Simulation summary

Formula & Case & Method & Result \\
\hline
vapor-phase conversion of Ta(CH₃)₃Cl₂ and GeH₄ into TaH(CH₃)₃Cl and GeH₃Cl by exchange of ligands & - & ωB97X-D3(BJ) & activation entropy at 298 K and 1 bar (from separated reactants, singlet path) -150.9 J/(mol K); zero-point contribution to the activation enthalpy (from separated reactants, singlet path) 8.1 kJ/mol \\
gas-phase reaction Ru(C2H5)Cp(CO)2 + SiH(OSiH3)3 → RuH(C2H5)(CO)2 + Si(OSiH3)3(cyclo[CHCHCHCHCH]) & second reactant: a molecular model of a hydride; surface modeled: silica & ωB97X-D3(BJ) & activation entropy at 298 K and 1 bar (from separated reactants, singlet path) -222.2 J/(mol K); zero-point contribution to the activation enthalpy (from separated reactants, singlet path) 0.8 kJ/mol \\
Rh(hfac)(CO)₂ + CH₃OH → RhH(CH₃O)(hfac)(CO)₂ (gas phase, oxidative addition) & hfac: hexafluoroacetylacetonate & ωB97X-D3(BJ) & activation entropy at 298 K and 1 bar (from separated reactants, singlet path) -157.5 J/(mol K); zero-point contribution to the activation enthalpy (from separated reactants, singlet path) -7.6 kJ/mol \\
gas-phase reaction MoOCl4 + SiH3OSiOSiH3 → MoO(SiCl(OSiH3)2)Cl3 & second reactant: a molecular model of a twofold Si, which is a silylene; surface modeled: silica & ωB97X-D3(BJ) & activation entropy at 298 K and 1 bar (from separated reactants, singlet path) -167.8 J/(mol K); zero-point contribution to the activation enthalpy (from separated reactants, singlet path) 2.4 kJ/mol \\
gas-phase oxidative addition Rh(EtCp)(CO) + HF → RhH(EtCp)F(CO) & - & ωB97X-D3(BJ) & activation entropy at 298 K and 1 bar (from separated reactants, singlet path) -147.9 J/(mol K); zero-point contribution to the activation enthalpy (from separated reactants, singlet path) 0.3 kJ/mol \\
gas-phase oxygen transfer Ir(hfac)(CO) + N2O → IrO(hfac)(CO) + N2 & hfac: hexafluoroacetylacetonate & ωB97X-D3(BJ) & activation entropy at 298 K and 1 bar (from separated reactants, triplet path) -147.9 J/(mol K); zero-point contribution to the activation enthalpy (from separated reactants, triplet path) -4.5 kJ/mol \\
the gas-phase protolysis MoOCl3 + CH3CH(CH3)OH → MoO(CH3CH(CH3)O)Cl2 + HCl & - & ωB97X-D3(BJ) & activation entropy at 298 K and 1 bar (from separated reactants, doublet path) -196.0 J/(mol K); zero-point contribution to the activation enthalpy (from separated reactants, doublet path) -7.1 kJ/mol \\
reaction of HfF₄ with HBr to form HfBrF₃ and HF in the gas phase & - & ωB97X-D3(BJ) & activation entropy at 298 K and 1 bar (from separated reactants, singlet path) -130.7 J/(mol K); zero-point contribution to the activation enthalpy (from separated reactants, singlet path) 0.4 kJ/mol \\
gas-phase oxidative addition Rh(EtCp) + CH3OH → RhH(CH3O)(EtCp) & - & ωB97X-D3(BJ) & activation entropy at 298 K and 1 bar (from separated reactants, singlet path) -194.9 J/(mol K); zero-point contribution to the activation enthalpy (from separated reactants, singlet path) -6.7 kJ/mol \\
MeCpPtMe3 + CH₃CH₂OH gas-phase protolysis to Pt(CH₃CH₂O)(CH₃)₃ + MeCpH & MeCpH: 1-methylcyclopentadiene & ωB97X-D3(BJ) & activation entropy at 298 K and 1 bar (from separated reactants, singlet path) -189.1 J/(mol K); zero-point contribution to the activation enthalpy (from separated reactants, singlet path) -3.2 kJ/mol \\
gas-phase addition Mo((CH3)3CN)2Cl2 + HI → Mo((CH3)3CNH)((CH3)3CN)Cl2I & - & ωB97X-D3(BJ) & activation entropy at 298 K and 1 bar (from separated reactants, singlet path) -149.5 J/(mol K); zero-point contribution to the activation enthalpy (from separated reactants, singlet path) -0.2 kJ/mol \\